Simulation summary

Calculations on tetragonal Ti₅InBi₂ [I4/mcm, no. 140] with r2SCAN meta-GGA yield a density of states N(E) averaged over approximately EF ± 0.4 eV of 0.915 states/eV per atom.

With HSE06 hybrid DFT, we obtain for C on the N site (site 3 of 4) in monoclinic ordered Sc₀.₈₇₅Al₀.₁₂₅N [P2/m, no. 10] (1 in 16) a theoretical maximum gap around the Fermi energy of 0.568 eV and a theoretical energy separation between the highest filled and lowest empty states of 0.000 eV.

With r2SCAN meta-GGA, we obtain for monoclinic ordered Ga₀.₅Al₀.₅As₀.₇₅Sb₀.₂₅ [Cm, no. 8] a theoretical band gap Eg of 0.4 eV.

With DSH, we obtain for a neutral vacant B site (3-fold site) in rhombohedral KBOC [R3m, no. 160] (60-atom cell) (remark: doubtful) a theoretical maximum gap around the Fermi energy of 7.056 eV.

Calculations on δ-TiCu with DFT (PBEsol) yield a bulk modulus B0 of 137 GPa.

Calculations on tetragonal Sc₃Ru₂Ir (110) [P4/mmm, no. 123] (9.0 Å film) with r2SCAN-L yield a density of states N(E) averaged over approximately EF ± 0.2 eV of 0.780 states/eV per atom.

With MACE-MPA-0 (machine-learned potential), we obtain for trigonal ordered InP₀.₂₅As₀.₂₅Sb₀.₅ [P3m1, no. 156] a volume of 32 Å³/atom.

With BEEF-vdW, we obtain for Rh on the Ni site in tetragonal Rb₃NiO₂ [P4₂/mnm, no. 136] (1 in 4) a total spin magnetic moment of the cell of 4.999 Bohr magnetons and a maximum atom-resolved spin moment of 1.323 Bohr magnetons.

Calculations on tetragonal BaGa₃Al₄ [P4/mmm, no. 123] with DFT (PBEsol) (remark: doubtful) yield a density of states N(E) averaged over approximately EF ± 0.4 eV of 0.263 states/eV per atom.

With rev-vdW-DF2, we obtain for IrPS3Se [C2/m] a hole effective mass mh* harmonically averaged over directions of 1.115 m₀.

Calculations on Pd substituting for Pt (site 3 of 4) in WPt9In2 [P4/mmm] (1 in 18) with r2SCAN meta-GGA yield a lattice parameter a of 3.982 angstrom, a unit cell dimension c of 12.02 angstrom, a mean dopant-site bond length (CN = 12) of 2.855 angstrom and a relative change in volume per atom of -0.064 %.

With r2SCAN meta-GGA, we obtain for Ge substituting for C (site 1 of 2) in Hf8C3N4 [C2/m] (1 in 6) a substitutional energy of 4.4 eV.

With HSE06 hybrid DFT, we obtain for a neutral vacant Rh site in tetragonal MgZr₂Rh [P4mm, no. 99] (32-atom cell, from the pure elements) (remark: doubtful: it includes the strain energy of another functional's geometry) an E_form of 2.6 eV.

Calculations on hexagonal ruthenium trioxide [P6₃22, no. 182] with DFT-LDA yield a density of states N(E) averaged over approximately EF ± 0.4 eV of 0.446 states/eV per atom.

With HSE06 hybrid DFT, we obtain for orthorhombic CdHg₂SeTe₂ (010) [Cmc2₁, no. 36] (3.9 Å film) a theoretical band gap Eg of 1.9 eV.

Calculations on Co on the Li site in monoclinic LiCaGaN₂ [P2₁/c, no. 14] (25% Co) with BLYP yield a theoretical maximum gap around the Fermi energy of 0.361 eV and a theoretical energy separation between the highest filled and lowest empty states of 0.361 eV.

Calculations on a neutral Zr vacancy (next to 6 S) in Hf3Zr2S6Se4 [P3m1] (45-atom cell) with r2SCAN+D3(BJ) yield a mean radial displacement of the defect's first coordination shell (positive outward) of -0.223 angstrom and a largest displacement of a host atom of 1.032 angstrom.

Calculations on cubic CrFeSi [F4̄3m, no. 216] with SevenNet-0 (machine-learned potential) yield a longitudinal sound velocity vl (polycrystalline) of 5.953 km s⁻¹, a polycrystalline shear wave velocity of 1.283 km s⁻¹ and a θD from elastic constants of 184.8 K.

With r2SCAN meta-GGA, we obtain for tetragonal ordered Cs₀.₂₅K₀.₇₅VN₂ [P4̄m2, no. 115] a volume of 18 Å³/atom.

Calculations on tetragonal Ni₄Au₃ (100) [I4/mmm, no. 139] (5.5 Å film) with DFT (PBEsol) yield a magnetization M of 0.4 μB/atom.

With MACE-MPA-0 (machine-learned potential), we obtain for Au substituting for Co in FeCoNiGa [I-4m2] (1 in 8) a substitutional energy of 0.8 eV.

With BEEF-vdW, we obtain for a neutral Cu interstitial in Ta2W2SSe7 [Pm] (24-atom cell) a density of states N(E) averaged over approximately EF ± 0.4 eV of 0.406 states/eV per atom.

Calculations on monoclinic SrCuMnTe₃ [P2₁/m, no. 11] with DFT (PBEsol) yield a density of states N(E) averaged over approximately EF ± 0.4 eV of 0.449 states/eV per atom, a DOS spin polarization near EF of 63.54 %, a GH of 13.18 GPa, a Hill Young's modulus EH of 35.36 GPa, a maximum atom-resolved spin moment of 3.857 Bohr magnetons and a Poisson's ratio (Voigt–Reuss–Hill average) of 0.341.

Calculations on monoclinic La₂ZnSi [P2₁/m, no. 11] with MACE-MPA-0 (machine-learned potential) yield a bulk modulus B0 of 44 GPa.